{"formula": "reaction Ru(cod)(CO)3(g) + 19/2 O2(g) → Ru(s) + 11 CO2(g) + 6 H2(g)", "case": "cod: 1,5-cyclooctadiene", "xc": "ωB97M(2) with measured sublimation enthalpies", "remark": "the same calculation in ωB97M-V missed its lab check", "enthalpy of reaction at 298 K [eV]": -39.80}
{"formula": "aqueous conversion of [Pb(H2O)6]²⁺ (distorted pentagonal pyramidal, singlet) to [Pb(H2O)4]²⁺ (seesaw, singlet)", "case": "reaction balanced with liquid water", "xc": "r2SCAN-D4/SMD//B3LYP-D4 with no outer waters", "remark": "not checked against measurements", "change in standard Gibbs free energy at 25 °C [kJ mol⁻¹]": 0.9}
{"formula": "inward diffusion of O at the Al/Ir-terminated IrAl(110) surface", "case": "the most weakly bound atom of an adsorbed layer of 9.8 O atoms/nm² (5 per cell), with the others left on the surface, from its most stable site on the surface to that up to 2.15 Å deep", "xc": "rev-vdW-DF2 + harmonic transition-state theory", "remark": "not checked against measurements; the saddle leads to a state with another adatom moved", "decimal logarithm of the rate constant k in reciprocal seconds at 200 °C": -8.2, "decimal logarithm of the rate constant k in reciprocal seconds at 300 °C": -4.6, "decimal logarithm of the rate constant k in reciprocal seconds at 400 °C": -2.0}
{"formula": "CoSi2", "sg": "Fm-3m, #225", "case": "unsupported nanowire of diameter 0.6 nm with its axis along [100], made, 12-atom Co4Si8 repeat unit, axial transport at 300 K", "xc": "RPBE on rescaled r2SCAN geometries", "remark": "not checked against measurements; partly reconstructed from the ideal cut", "ballistic conductance at E − EF = -0.2 eV [G₀]": 1.80, "ballistic conductance at E − EF = -0.1 eV [G₀]": 1.72, "ballistic conductance at E − EF = +0.1 eV [G₀]": 0.900, "ballistic conductance at E − EF = +0.2 eV [G₀]": 0.940}
{"formula": "(Al, Ta) co-doped rutile TiO2 with 1 Al and 1 Ta on Ti sites in 8 formula units", "case": "lowest-energy configuration found, (101) film coherently strained to RuO2, space group P1", "xc": "LDA", "remark": "not checked against measurements; for one orientation of the dopants", "strain energy relative to the unstrained cell [meV per formula unit]": 15.9, "average in-plane normal stress (positive in tension) [GPa]": -5.4, "in-plane epitaxial strain applied through basal lattice constant a (positive for tension) [%]": -2.65, "in-plane epitaxial strain applied through c (positive for tension) [%]": 5.07}
{"formula": "Mo substituting for Ru at the Σ5 (310)[001] symmetric tilt grain boundary in RuAl with the CsCl structure", "case": "replacing the least crowded ruthenium atom, one solute atom for every 0.84 nm²", "xc": "r²SCAN", "remark": "not checked against measurements", "E_seg relative to a substitutional site in bulk RuAl (negative if bound) [eV]": -1.17}
{"formula": "Ag", "sg": "Fm-3m, #225", "case": "freestanding 1.23 nm (100) film, 6-monolayer film, J ∥ [011], 300 K", "xc": "PBEsol on rescaled r2SCAN geometries", "remark": "not checked against measurements", "ballistic conductance per unit width [G₀/nm]": 13.6, "ballistic conductance per unit cross-sectional area [×10¹⁵ S/m²]": 0.865, "ballistic conductance per unit area relative to bulk": 0.935, "CRTA conductivity divided by the bulk value at identical τ": 0.866}
{"formula": "amorphous indium-gallium oxide (1:1 In:Ga)", "case": "O atom (bonded to 1 In and 2 Ga; 2.56 Å from the defect) at interstitial H (charge -1; as H on metal; nearest metals Ga at 1.6 Å, In at 1.8 Å, Ga at 3.3 Å, In at 3.3 Å and In at 3.5 Å)", "xc": "r²SCAN", "remark": "not checked against measurements; a learned potential made the glass; usually not the lowest form at this charge; includes a lasting rearrangement of the glass; without the cell's charged background, about 0.2 eV higher per unit of positive charge; with the core hole its sign may differ", "O 1s binding energy shift in the initial-state approximation, relative to the O mean in the pristine film [eV]": -0.25, "O 1s binding energy shift without final-state effects, relative to the same atom in the absence of the defect [eV]": -0.30}
{"formula": "an O vacancy near the interface of SiO2 on Si3N4", "case": "0.2 Å into the amorphous Si3N4 from interface 1, at a site bonded to 2 Si, Fermi level at the VBM of amorphous Si3N4, against O2 molecules", "xc": "HISS", "remark": "one site in one model; the defect moves or rebonds away from this site; not checked against measurements", "E_form(q = +1) [eV]": 6.00}
{"formula": "wurtzite ZnO", "sg": "P63mc", "case": "N on O's site, charge +1, spin 1, about C1 symmetry", "xc": "DD-PBE0 on HSE06 geometries", "remark": "this charge is never the stable one", "combined contribution of all nitrogen atoms to the net spin magnetisation [electrons]": 1.41, "combined contribution of all oxygen atoms to the net spin magnetisation [electrons]": 0.41, "combined contribution of all zinc atoms to the net spin magnetisation [electrons]": 0.18}
{"formula": "O vacancy with extra NH, near the a-HfO2/a-InGaZn4O7 interface", "case": "distance from interface 1 into the amorphous HfO2: 0.2 Å", "xc": "HSE06", "remark": "one site in one model; the defect moves or rebonds away from this site; a lower structure may be missing; the passivant doesn't stay bonded at the defect; includes a wider rearrangement of the stack; not checked against measurements", "passivation energy relative to N2 and H2 molecular reservoirs (negative = exothermic), EF at midgap of amorphous InGaZn4O7 [eV]": 1.68, "passivation reaction energy (negative if exothermic) from NH3, releasing H2, Fermi level at mid-gap of amorphous InGaZn4O7 [eV]": 2.79}
{"formula": "a 5-atom Ag cluster on Ta(110)", "case": "lowest form found, unreacted with the surface", "xc": "RPBE", "remark": "the same calculation in r2SCAN+rVV10 missed its lab check", "per-atom dissociation energy of the supported cluster into isolated adatoms [eV]": -0.04, "energy cost of splitting off one atom as an isolated adatom [eV]": -0.05, "formation energy per atom relative to the bulk metal [eV]": -0.54, "per-atom atomisation energy of the adsorbed cluster into gas-phase atoms, leaving the clean slab [eV]": 2.55, "splitting energy into 3-atom + 2-atom adsorbed clusters [eV]": -0.03}
{"formula": "clean TiN(100)", "case": "reaction MoOCl4 → MoOCl3* + Cl* at a full inhibitor layer of butanethiol (bound by BuSH → C4H9S* + ½ H2; 5.6 per nm²), less one molecule per cell,, in-plane cell area 1.78 nm², pressure of the gas 10 Pa", "xc": "transition-state theory on optB88-vdW//r2SCAN+rVV10", "remark": "not checked against measurements; from a constrained structure, not a true saddle; other bonds change too; the inhibitors move aside, over an unknown barrier; the reference layer relaxed to a lower form; the top may be a constrained point on the way into the layer; with estimated vibrations", "log10 kr (reverse reaction, kr in s⁻¹) at 400 °C": 8.5}
{"formula": "otherwise clean AlAs(110)", "case": "reaction C2H5* → H* + C2H4(g) (β-hydride elimination; the group's β H atom goes to a surface As atom that is bonded to its site) at two bonded surface atoms (Al-C2H5 and bare As), 1.36 nm² cell", "xc": "transition-state theory on RPBE//r2SCAN+rVV10", "remark": "not checked against measurements; the products lie above the transition state", "log10[k(400 °C)/s⁻¹]": 2.5, "log10[k(550 °C)/s⁻¹]": 4.3, "log10[k(700 °C)/s⁻¹]": 5.6}
{"formula": "polar orthorhombic (Pca21) HfO2 with Ca on 3.12% of the cation sites and compensating vacancies on 1.56% of the O sites", "case": "(111) epitaxial film, biaxial strain of +3%, alloy modelled by one Hf31CaO63 SQS, spatially uniform switching where the spacer layers turn polar and the polar layers turn into spacers", "xc": "r²SCAN", "remark": "not checked against measurements; another path to the same state is lower", "polarization switching barrier [meV per formula unit]": 29.3}
{"formula": "isolated neutral Ne–Pd diatomic system", "case": "lowest state found, E_int/Vnn, with Vnn the nuclear repulsion energy", "xc": "scalar-relativistic r2SCAN", "remark": "not checked against measurements", "Coulomb screening factor for atoms 0.2 Å apart": 0.259, "Coulomb screening factor for atoms 0.25 Å apart": 0.199, "Coulomb screening factor for atoms 0.3 Å apart": 0.156, "Coulomb screening factor for atoms 0.35 Å apart": 0.125, "Coulomb screening factor for atoms 0.4 Å apart": 0.103, "Coulomb screening factor for atoms 0.45 Å apart": 0.0844}
{"formula": "HF2⁻-induced Si–H bond rupture in SiH(SiH3)2-H (a molecular model of silicon) in aqueous media", "case": "1 further explicit water, etchant at 1 mol/L, associative path", "xc": "ωB97M-V/C-PCM//B3LYP-D4", "remark": "this method missed its lab check; the change with temperature is unreliable; B3LYP-D4 and ωB97M-V disagree, so the saddle may be misplaced; with so few waters the separated reactants lie too high, so the etchant seems too reactive", "log10(k_Eyring/s⁻¹) per bond at 80 °C with 1 mol/L etchant": -1.1}
{"formula": "O-for-N substitution in a suspended h-BN monolayer", "xc": "HSE06", "remark": "the conduction band edge is a weakly bound state; such values missed their lab check", "donor level (0/1+) below Ec [eV]": 1.66}
{"formula": "dissociative electron capture by gaseous CoO(OH) to give Co(OH)⁻ and atomic oxygen", "xc": "CCSD(T)//ωB97X-D3(BJ)", "remark": "not checked against measurements; some of this molecule's thresholds have a large triples correction", "thermodynamic energy threshold E_thr at 0 K [eV]": 3.43}
{"formula": "α-cristobalite SiO2(101) with a single-silanol density of 4.9 × 10^14 cm⁻²", "case": "etch step (*O)3SiF + HF(g) → (*O)2SiF2 + *OH (HF breaking the Si-O back bond), A = 1.63 nm² per surface cell", "xc": "r2SCAN+rVV10", "qTS(Si) of the reacting atom (Bader) [e]": 3.37, "qTS(O) of the reacting atom (Bader) [e]": -1.59, "qTS(F) of the reacting atom (Bader) [e]": -0.80, "qTS(H) of the reacting atom (Bader) [e]": 0.68}
{"formula": "clean (111) facet of Pt", "case": "reaction [C6H15O3Si]* + Hf(NMe2)4 → NMe2* + [C6H15O3Si]Hf(NMe2)3* (Hf(NMe2)4 = tetrakis(dimethylamido)hafnium) at a full inhibitor layer of trimethoxy(propyl)silane (bound by Si(nPr)(OMe)3 → SiC6H15O3* + ½ H2; 1.8 per nm²), in-plane cell area 1.67 nm², pressure of the gas 10 Pa", "xc": "transition-state theory on optB88-vdW//r2SCAN+rVV10", "remark": "not checked against measurements; an unconfirmed saddle; with estimated vibrations", "log10 of the rate constant from the adsorbed state in s⁻¹ at 250 °C": 1.0}
{"formula": "gas-phase reaction CH3N(CH3)CHCHN(CH3)CH3 → CH3N(CH3)CHCHNCH3 + CH3", "xc": "CCSD(T)//PBE0-D3(BJ)", "ΔrH(298 K) [kJ mol⁻¹]": 245.6}
{"formula": "HfO2", "sg": "Pca2_1, #29", "case": "nitrogen-hydrogen pair (N_O–H_i), ground-state structure at each charge state q", "xc": "HSE06", "remark": "not checked against measurements", "change in defect formation energy at -1.5% volumetric strain under hydrostatic deformation, charge state 0 [meV]": 53, "change in defect formation energy at +1.5% volumetric strain under hydrostatic deformation, charge state 0 [meV]": -50, "formation enthalpy change of the defect in charge state 0 with -2% equibiaxial strain in the (001) plane [meV]": 112, "formation enthalpy change of the defect in charge state 0 with +2% equibiaxial strain in the (001) plane [meV]": -83, "formation energy change ΔE_form of the defect in charge state 0 (uniaxial stress ∥ [100], -1% strain) [meV]": 18, "formation energy change ΔE_form of the defect in charge state 0 (uniaxial stress ∥ [100], +1% strain) [meV]": -14}
{"formula": "LiBi", "sg": "P4/mmm, #123", "xc": "r²SCAN", "remark": "not checked against measurements", "ρ₀λ product along a (constant mean free path approximation) [×10⁻¹⁶ Ω m²]": 8.40, "ρ₀λ product along c (constant mean free path approximation) [×10⁻¹⁶ Ω m²]": 16.9, "(ρ₀λ)_avg, average over transport directions, constant mean free path [×10⁻¹⁶ Ω m²]": 10.1}
{"formula": "uncovered (111) face of copper", "case": "surface Cu atom (bonded to 9 Cu, and to Ga of the adsorbate; level with the adsorbate-free surface's top heavy atom; one of 3 alike) beside intact adsorbed GaCl, surface coverage 1.14 nm⁻²", "xc": "PBEsol ΔSCF on r2SCAN+rVV10 geometries", "remark": "its lab check passed, but had no case like this", "EB(Cu 2p3/2) (EF = 0, calibrated to one experimental line) [eV]": 932.93, "Cu 2p3/2 chemical shift referenced to the substrate's own Cu 2p3/2 line [eV]": 0.12}
{"formula": "bare amorphous InGaZnO4", "case": "reaction Hf(NMe2)3* → Hf(NMe2)2* + NMe2* (further dissociation; following Hf(NMe2)4 → Hf(NMe2)3* + NMe2*; the grafted Hf is bonded to two O of the surface), lateral cell area of 1.16 nm²", "xc": "rev-vdW-DF2//r2SCAN+rVV10", "remark": "not checked against measurements; one patch of a glass that a learned potential made; other bonds change too", "forward barrier from an intermediate state [eV]": 1.01, "reverse barrier from an intermediate [eV]": 1.17}
{"formula": "Zr(NMe2)4 adsorbed on Si(100)-(2×1), with one OH and one H on each dimer, and every OH on the same side of the row", "case": "0.85 intact molecules per nm²", "xc": "RPBE-D3//r2SCAN+rVV10", "remark": "not checked against measurements; at best metastable, as a reacted form is lower in r2SCAN+rVV10", "adsorption energy, negative when adsorption is favourable [eV]": -1.10}
{"formula": "CH2NC adsorbed on the N-terminated (10-11) surface of ε-TaN", "xc": "r2SCAN+rVV10//rev-vdW-DF2", "remark": "the same calculation in rev-vdW-DF2 missed its lab check", "formation energy taking CH4(g), NH3(g) and H2(g) as reference states [eV]": 2.01}
{"formula": "polar orthorhombic (Pca2_1) ZrO2, Nb on 12.5% of cation sites, compensating cation vacancies on 3.12% of cation sites", "case": "0 GPa, Zr27Nb4O64 quasirandom supercell, single configuration", "xc": "PBEsol", "remark": "not checked against measurements", "calculated electronic band gap (counting any defect levels) [eV]": 2.99}
{"formula": "β-Ga2O3 (space group C2/m) doped with 3.2×10²¹ cm⁻³ Sn (8.33% substitution on the Ga sublattice)", "case": "neutral dopants periodically arranged on Cs sites with 6-fold oxygen coordination, undoped lattice constants from r2SCAN, SOC omitted", "xc": "LAK on r2SCAN geometries", "remark": "not checked against measurements", "doped-to-undoped band velocity ratio at the Fermi surface, corrected for supercell band folding": 0.98, "unfolded-band spectral weight at kF [%]": 91, "proportion of the band's wavefunction weight on Sn sites at E = EF [%]": 13, "contribution of the replaced host atom to the band at the Fermi surface before doping [%]": 4.0}
{"formula": "periodic stack of TiO2 and SiO2 (001) layers sharing one rutile lattice", "case": "unstressed stack of alternating 3- and 3-cation-plane slabs, Amm2 space group, ideal rutile coordinate system with b ≥ a", "xc": "r2SCAN+rVV10", "remark": "not checked against measurements", "unit-cell edge length a [Å]": 4.364, "cell parameter along the b axis [Å]": 4.364, "c lattice parameter [Å]": 2.846, "volume per f.u. [Å³]": 27.09, "max(abs(α − 90°), abs(β − 90°), abs(γ − 90°)) [degrees]": 0.5}
{"formula": "amorphous indium gallium zinc oxide with an atomic ratio of In:Ga:Zn = 1:3:2", "case": "O atom (bonded to 3 Ga and 1 Zn; 3.44 Å from the defect) at an O vacancy holding two H (charge +2; as one H on metal and a hydroxyl; the missing O was bonded to 2 Ga and 1 Zn; nearest metals Ga at 1.7 Å, Zn at 1.9 Å, Ga at 2.5 Å, Ga at 3.1 Å and In at 3.5 Å)", "xc": "HSE06 on r2SCAN geometries", "remark": "such values missed their lab check; a learned potential made the glass", "¹⁷O C_Q [MHz]": -1.43}